crystal, symmetry, system, method, remark, result
the gas-phase dissociation SeI4⁺ (rearranged) → SeI3 + I⁺, -, -, ωB97M-V//ωB97X-D3(BJ), not checked against measurements, dissociation energy at 0 K 3.32 eV
a shorted capacitor of tetragonal (P4mm) BaTiO3 (001) between SrO-ended SrIrO3(001) electrodes, -, "17 cation planes thick, ending in TiO2, cubic perovskite SrIrO3 strained to fit the film, abrupt single-domain model", HSE06 band edges on the r2SCAN+rVV10 line-up, this method missed its lab check, electron barrier (interface that the polarization points away from) 1.48 eV; electron barrier (interface that the polarization points toward) 0.86 eV; hole barrier (interface that the polarization points away from) 1.84 eV; hole barrier (interface that the polarization points toward) 2.46 eV
Ge–Si bond oxidation by peracetic acid in water (GeH(SiH3)2–SiH3 cluster model of SiGe), -, "oxidation by a one-step mechanism, 1 mol dm⁻³ etchant, 3 explicit water molecules added", ωB97M-V/SMD//B3LYP-D4, this method missed its lab check, "electronic energy of the reactant complex relative to the separated reactants -31.8 kJ/mol; electronic energy of the transition state relative to the separated reactants (Ge-O forms, Si-O forms, Ge-Si breaks, O-O breaks and H transfer) 55.4 kJ/mol; electronic energy of the product complex relative to the separated reactants -456.1 kJ/mol"
"Y-doped polar orthorhombic ZrO2 (Pca2₁) with Y on 6.25% of cation sites, compensating vacancies on 1.56% of O sites, and the dopants filling adjacent cation planes normal to b in turn", -, "stress-free Zr30Y2O63 supercell, uniform ferroelectric switching through the tetragonal phase", HSE06 on r2SCAN+rVV10 geometries, not checked against measurements, switching barrier 24.8 meV per formula unit
gas-phase reaction CH3CH2SH + cyclo[NHSiH2NHSiH2] → CH3CH2SSiH2NHSiH2NH2, -, second reactant: a molecular model of a silazane ring of two Si; surface modeled: silicon nitride, PW6B95-D3(BJ)//ωB97X-D3(BJ), not checked against measurements; a structure keeps a stray imaginary mode, reaction enthalpy at 298 K -87.2 kJ/mol
subsurface hydrogen occupying an interstitial position in Ir(111), -, "15.5 H/nm² adlayer (9 per cell), weakest-bound atom placed in its most stable position at most 2.15 Å beneath the surface, all others adsorbed", BEEF-vdW on rescaled rev-vdW-DF2 geometries, the same calculation in rev-vdW-DF2 missed its lab check on pure metals, energy relative to H on the surface 1.01 eV
iPrOH adsorbed on bare C54-TiSi2(001), -, "coverage 0.64 per nm², intact", rev-vdW-DF2, "not checked against measurements; the thin slab distorts; the surface is metastable, as it has a lower form", adsorption energy (negative if bound) -1.23 eV
CHF2⁻ formation by electron attachment to gas-phase CHF3 with loss of a neutral fluorine atom, -, -, ωB97M-V//ωB97X-D3(BJ), not checked against measurements, thermochemical threshold energy at 0 K 4.69 eV
Σ11 (332)[1-10] symmetric tilt grain boundary in diamond-cubic Si, -, -, r2SCAN, not checked against measurements; may depend on the cell's size, work of separation 2.91 J/m²
hexagonal GaN, -, "fluorine–lithium complex (F_{i}–Li_{Ga}), charge-state-specific ground-state geometry", HSE06, the pair may not be bound; not checked against measurements, "change in formation energy at a hydrostatic volume change of -1.5% (charge -3, Fermi level at the valence band top) 226 meV; change in formation energy at a hydrostatic volume change of +1.5% (charge -3, Fermi level at the valence band top) -230 meV; change in formation energy at -2% biaxial strain in the (001) plane (charge -3, Fermi level at the valence band top) 218 meV; change in formation energy at +2% biaxial strain in the (001) plane (charge -3, Fermi level at the valence band top) -739 meV; change in formation energy at -1% strain under uniaxial stress along [100] in the most favourable orientation (charge -3, Fermi level at the valence band top) -73 meV; change in formation energy at +1% strain under uniaxial stress along [100] in the most favourable orientation (charge -3, Fermi level at the valence band top) -168 meV"
gas-phase ion-pair formation e⁻ + AsCl2(NHtBu) → AsCl(NHtBu)⁺ + Cl⁻ + e⁻, -, -, PBE0-D3(BJ)//ωB97X-D3(BJ), not checked against measurements, thermochemical threshold energy at 0 K 6.57 eV
the L12 Al3Sc(111) / 4 atomic planes of bcc W(110) / L12 Al3Sc(111) junction, -, "listed from the bottom up, matched at 3:12:3 surface cells, strained by up to 2.6%, close-packed rows parallel, the two leads aligned", r2SCAN + Landauer transport, this method missed its lab check on sharp joins of pure metals; an idealized interface, specific resistance 4.24 fΩ m²; mean electron reflection probability 70.0 %; Landauer conductance per area 0.1654 ×10¹⁵ S/m²
reaction O2* → 2 O* on Ru(0001) precovered with 1.3 dmbd per nm², -, "1.59 nm² cell, dmbd: 2,3-dimethylbutadiene", rev-vdW-DF2, this method missed its lab check on clean surfaces' barriers; any barrier to entering the layer is left out, energy of the transition state relative to the gas-phase reactant -2.29 eV
"clean Ru(0001) vs. β-Si3N4(0001) (6.0 OH/nm², 6.0 NH/nm²)", -, "initial uptake of tricarbonyl(trimethylenemethane)ruthenium after the inhibitor bis(dimethylamino)dimethylsilane (100 Pa; a full layer wherever it stays), under 10 Pa of precursor", transition-state theory on rev-vdW-DF2//r2SCAN+rVV10 (no better than guessing on published processes), "this method missed its lab check on sticking probabilities; first steps on ideal surfaces, not a film's selectivity; the limits are for a further step that takes 1 s or no time; the slab has a lower form; this approach missed its lab check on selectivity; uptake on Ru(0001) may be too high; uptake on hydroxylated Si3N4 may be too high", lower limit of log10 of the uptake rate on Ru(0001) over that on hydroxylated Si3N4 (250 °C) 1.6; lower limit of log10 of the uptake rate on Ru(0001) over that on hydroxylated Si3N4 (350 °C) 1.3; upper limit of log10 of the uptake rate on Ru(0001) over that on hydroxylated Si3N4 (250 °C) 4.1; upper limit of log10 of the uptake rate on Ru(0001) over that on hydroxylated Si3N4 (350 °C) 4.4
"a-InGaZnO4 (low density, 5.24 g/cc)", -, "O atom (of a hydroxyl; neighbours In at 2.02 Å (which has 4 O), In at 2.12 Å (5 O); H at 0.996 Å; 1.0 Å from the defect) at interstitial H (charge +1; as a hydroxyl; nearest metals Zn at 2.4 Å, In at 2.5 Å, In at 2.7 Å, In at 2.7 Å and Zn at 3.6 Å)", HSE06 on r2SCAN geometries, such values missed their lab check; a learned potential made the glass, quadrupole coupling C_Q of ¹⁷O 7.18 MHz; field-gradient asymmetry η 0.28
gaseous RuS, -, name: ruthenium monosulfide, CCSD(T)//ωB97X-D3(BJ), not checked against measurements, vertical ionization energy 8.31 eV; vertical electron affinity 1.70 eV; adiabatic electron affinity 1.72 eV; anion vertical detachment energy 1.71 eV
the Σ5 (310)[001] symmetric tilt grain boundary in C11b WSi2, -, -, LAK + Landauer transport, "the same calculation in r2SCAN missed its lab check on pure metals' clean boundaries; sensitive to the cell, as the crystal has few channels", specific resistance 7.42 fΩ m²; mean electron reflection probability 48.7 %; Landauer conductance per area 0.06573 ×10¹⁵ S/m²
gaseous SiH2(tBu)⁺, -, "singlet, cation of: (tert-butyl)dihydridosilicon", ωB97X-D3(BJ), -, Si-H distance (center to ligand) 1.471 Å; Si-C distance (center to ligand) 1.808 Å; C-Si-H angle 121 degrees; H-Si-H angle 118 degrees
F at the Σ5 (310)[001] symmetric tilt grain boundary in bcc W, -, one solute atom per 0.79 nm², r2SCAN, this method missed its lab check, segregation energy from a substitutional site in bulk W (negative if bound) (most stable site) -2.91 eV
gaseous SiH2(CF3), -, name: dihydrido(trifluoromethyl)silicon, binary-encounter-Bethe (BEB) theory on Hartree-Fock orbitals with an ωB97M-V threshold, not checked against measurements, total electron-impact ionization cross section at 70 eV 7.45 Å²; total electron-impact ionization cross section at 100 eV 7.67 Å²; total electron-impact ionization cross section at 200 eV 6.65 Å²; total electron-impact ionization cross section at 500 eV 4.22 Å²; total electron-impact ionization cross section at 1000 eV 2.65 Å²
Si(110)–SiO2 interface model 2, -, Si atom (bonded to 3 O at 1.61 to 1.65 Å and 1 Si at 2.35 Å; 1.1 Å into the amorphous SiO2 from the interface) in a stack, PBEsol ΔSCF on HSE06 geometries, atoms' shifts narrowly missed their lab check; one small model of the interface; the frozen core made Si's shifts 12% too large in test molecules; includes this model's interface dipole, core-level Si 2p binding-energy shift (relative to the mean line inside the Si) 2.35 eV; initial-state part of the Si 2p shift (relative to the mean line inside the Si) 1.16 eV; final-state (screening) part of the Si 2p shift (relative to the mean line inside the Si) 1.19 eV
monoclinic intermetallic Al8Mo3, "C2/m, no. 12", -, RPBE, "not checked against measurements; it has a gap in HSE06, so may be no metal", "squared Drude plasma energy (xx, along a) 0.212 eV²; squared Drude plasma energy (yy, along b) 0.121 eV²; squared Drude plasma energy (zz) 0.196 eV²"
quartz (SiO2), "P3_221, no. 154", "iridium on the silicon site (IrSi), charge 0, spin 3/2, about C1 symmetry, nucleus: Si with 4 O at 1.61 to 1.62 Å, 3.19 Å from the atom with the most spin", PBEsol on HSE06 geometries, the isotropic part lacks core polarization, isotropic ²⁹Si hyperfine coupling a -5.14 MHz; axial ²⁹Si hyperfine coupling b (A∥ = a + 2b) -0.78 MHz
"CH3CNC on δ-Ni2Si(100), Ni-terminated, in the b < a < c axis setting", -, -, optB88-vdW//rev-vdW-DF2, the same calculation in rev-vdW-DF2 missed its lab check, "formation energy (against CH4(g), NH3(g) and H2(g)) 4.42 eV"
"MoO2Cl2 on fluorinated m-ZrO2(-111), surface F density 18.0 × 10¹⁴ cm⁻²", -, "coverage 0.75 × 10¹⁴ cm⁻², molecular state", r2SCAN+rVV10, "the surface is metastable, as it has a lower form; a bond of the surface opens", net Bader charge on the adsorbate 0.07 e; vacuum level shift on adsorption -0.50 eV
wurtzite-type Al0.67Sc0.33N(0001) capacitor with Ti-terminated TiC(111) electrodes at zero bias, -, "8-cation-plane alloy film, zigzag-chain minority-cation order, TiC (rock salt) strained to match, abrupt contacts, single-domain state, planes indexed from the contact P points away from", r2SCAN+rVV10, not checked against measurements; the electrode is strained by up to 7.1%, out-of-plane polar cation-anion offset in cation plane 7 0.47 Å; out-of-plane polar cation-anion offset in cation plane 8 0.42 Å
"La,Ta-codoped polar orthorhombic ZrO2 (Pca2₁) with 6.25% La and 6.25% Ta on the cation sites", -, "one Zr28La2Ta2O64 quasi-random supercell as a single-domain (001) film, equibiaxial strain of +2%, Voigt axes set with 1 on the long axis and 3 on the polarization vector counted from the fluorite structure", LDA, not checked against measurements, elastic constant C44 79 GPa; elastic constant C55 70 GPa; elastic constant C66 100 GPa
a-HfO2 slab with 6.7 surface OH per nm², -, "HfCl4 adsorbed on a full inhibitor layer of trimethoxy(propyl)silane (bound by Si(nPr)(OMe)3 + H* → SiC5H13O2* + CH4O; 2.5 per nm²), less one molecule per cell,, in-plane cell area 1.19 nm²", optB88-vdW//r2SCAN+rVV10, not checked against measurements; includes a rearrangement of the surface; one patch of a glass that a learned potential made, molecular adsorption energy (negative if bound) -1.79 eV
3C-SiC, -, tungsten on the silicon site (WSi), r2SCAN, the spin is unsure, "unpaired electrons (charge +2) 0.0; unpaired electrons (charge +1) 1; unpaired electrons (charge 0) 2; local moment on the W atom (charge +1, in its PAW sphere) 0.76 μB; local moment on the W atom (charge 0, in its PAW sphere) 1.52 μB"
gas-phase reaction GeMeF3 → GeMeF2 + F, -, -, CCSD(T)//PBE0-D3(BJ), -, bond dissociation enthalpy at 298 K 546.4 kJ/mol
gaseous Mg(CF3)2, -, name: bis(trifluoromethyl)magnesium, binary-encounter-Bethe (BEB) theory on Hartree-Fock orbitals with an ωB97M-V threshold, not checked against measurements, total electron-impact ionization cross section at 100 eV 10.6 Å²; total electron-impact ionization cross section at 200 eV 9.77 Å²; total electron-impact ionization cross section at 500 eV 6.50 Å²; total electron-impact ionization cross section at 1000 eV 4.15 Å²
HCl adsorbed on Mo(110), -, -, r2SCAN+rVV10//rev-vdW-DF2, "the same calculation in rev-vdW-DF2 missed its lab check on binding energies; some starts fell apart, so it may be short-lived", harmonic free energy of adsorption at 10 Pa (200 °C) 0.53 eV; harmonic free energy of adsorption at 10 Pa (300 °C) 0.72 eV; harmonic free energy of adsorption at 10 Pa (400 °C) 0.91 eV